TlPbCl3 (R3c); r2SCAN, of the electrons alone, at long wavelengths; birefringence Δn: 0.056; refractive index (RI): 2.012
ZnSe2C2N2 (I-4, tetragonal); r2SCAN, of the electrons alone, at long wavelengths; birefringence Δn: 0.085; refractive index (RI): 1.903
TiNa2O3 (C2/c, monoclinic); HSE06, of the electrons alone, at long wavelengths; birefringence Δn: 0.208; refractive index (RI): 1.712
NbCl4 (C2/m); r2SCAN, of the electrons alone; birefringence Δn: 0.526; refractive index (RI): 2.075
NaBBr4 (I-42m, tetragonal); r2SCAN, of the electrons alone, at long wavelengths; birefringence Δn: 0.011; refractive index (RI): 1.745
RaLiBr3 (Pm-3m, cubic); r2SCAN, of the electrons alone, at long wavelengths; birefringence Δn: 0.000; refractive index (RI): 1.893
SnTl2Sb2Se6 (P-3, trigonal); r2SCAN, of the electrons alone; birefringence Δn: 0.349; refractive index (RI): 3.167
MgS2O7 (P-1, triclinic); r2SCAN, of the electrons alone, at long wavelengths; birefringence Δn: 0.036; refractive index (RI): 1.508
CsClF2 (R-3m, rhombohedral); HSE06, of the electrons alone, at long wavelengths; birefringence Δn: 0.246; refractive index (RI): 1.536
Ba2La2N3Br (R-3m); r2SCAN, of the electrons alone, at long wavelengths; birefringence Δn: 0.189; refractive index (RI): 2.664
YTeCl (P21/m, monoclinic); r2SCAN, of the electrons alone; birefringence Δn: 0.399; refractive index (RI): 2.140
HgRbGeF6 (P-1, triclinic); HSE06, of the electrons alone, at long wavelengths; birefringence Δn: 0.133; refractive index (RI): 1.411
Na2KPO4 (P21/m, monoclinic); r2SCAN, of the electrons alone, at long wavelengths; birefringence Δn: 0.015; refractive index (RI): 1.519
TlAsTe2 (R-3m); r2SCAN, of the electrons alone, at long wavelengths; birefringence Δn: 0.057; refractive index (RI): 5.830
Pb2RaCl6 (P-3m1, trigonal); r2SCAN, of the electrons alone; birefringence Δn: 0.024; refractive index (RI): 1.926
Li3NaI4 (R-3m, rhombohedral); r2SCAN, of the electrons alone, at long wavelengths; birefringence Δn: 0.004; refractive index (RI): 1.918